First-principles data

HfMnSb in #129 by PBEsol+DMFT -> largest long-lived d-shell local moment in the paramagnetic state 0.355 Bohr magnetons, largest instantaneous d-electron local moment 1.940 Bohr magnetons, quasiparticle mass renormalization 1.385